Q: What does MACE-MPA-0 (machine-learned potential) give for MgBeGe2Sb4 [I-4] (remark: without LO-TO splitting)?
A: The highest optical phonon frequency at Γ is 423 1/cm.

Task: estimate the PET-OMAD-S (machine-learned potential) result for Sr2CaBN3 [P4/mmm] (remark: without LO-TO splitting).
Answer: highest optical phonon frequency at Γ 1666 1/cm

Q: What does r²SCAN+D3(BJ) give for 1T-titanium ditelluride [P-3m1] (+1.5% shear strain between [1-100] and [11-20]) (remark: without LO-TO splitting)?
A: The highest optical phonon frequency at Γ is 274 1/cm.

Task: estimate the DFT-HSE06 result for vanadium digermanide (VGe2) [P6_222] (on the lattice of TiGe2) (remark: doubtful; without LO-TO splitting).
Answer: highest optical phonon frequency at Γ 235 1/cm